First-principles data

## clean Ru(0001), reaction HfI4 → HfI3* + I* at a full inhibitor layer of butanal (bound by butanal → C4H7O* + ½ H2; 3.8 per nm²), 1.57 nm² supercell
rev-vdW-DF2//r2SCAN+rVV10 results
remark: not checked against measurements; the inhibitors move aside, over an unknown barrier
energy of the adsorbed products relative to the separated reactants: -2.19 eV

## elementary step Ti(CH3)(NH3)Cl3* → Ti(NH3)Cl3* + CH3* on TiN(100) with mixed N/Ti termination
rev-vdW-DF2 results
remark: this method puts whole depositions too far uphill
reaction energy at infinite separation of the adsorbed species: 0.70 eV

## amorphous Si2N2O surface terminated with 1.7 NH2, 3.4 OH and 3.4 NH groups per nm², reaction O-H* + GeCl4 → O-GeCl3* + HCl, 1.18 nm² supercell
rev-vdW-DF2//r2SCAN+rVV10 results
remark: not checked against measurements; its edge-sharing tetrahedra may be unusually reactive; one patch of a glass that a learned potential made; the slab has a lower form
reaction energy from the separated reactants to the separated products: -0.02 eV

## a-Ta2O5 (4.7 OH/nm²), reaction [C2H5O]* + Ru(EtCp)2 → EtCp* + [C2H5O]Ru(EtCp) (Ru(EtCp)2 = bis(ethylcyclopentadienyl)ruthenium) at a full inhibitor layer of ethanol (bound by EtOH + OH* → C2H5O* + H2O; 4.7 per nm²), less one molecule per cell,, 1.27 nm² supercell
optB88-vdW//r2SCAN+rVV10 results
remark: not checked against measurements; one patch of a glass that a learned potential made; the slab has a lower form
reaction energy from the separated reactants to the separated products: 2.43 eV

## Al(C2H5)F* dissociation to AlF* + C2H5* on Al3Ti(110)-Al
optB88-vdW//rev-vdW-DF2 results
remark: this method puts whole depositions too far uphill
reaction energy at infinite separation of the adsorbed species: 0.60 eV

## clean W(110), reaction HfI4 → HfI3* + I* at a full inhibitor layer of (dimethylamino)trimethylsilane (bound by SiMe3(NMe2) → SiC5H14N* + ½ H2; 2.0 per nm²), 1.48 nm² supercell
optB88-vdW//r2SCAN+rVV10 results
remark: not checked against measurements; the inhibitors move aside, over an unknown barrier
energy of the adsorbed products relative to the separated reactants: -1.44 eV

## MoO2Cl2* → MoOCl2* + O* on Mo(111)
RPBE//rev-vdW-DF2 results
remark: this method puts whole depositions too far uphill
reaction energy at infinite separation of the adsorbed species: -0.22 eV

## the reaction CH3CCH* → CH2CCH* + H* on Si-terminated CoSi2(111)
optB88-vdW//rev-vdW-DF2 results
remark: not checked against measurements
reaction energy at infinite separation of the adsorbed species: 0.66 eV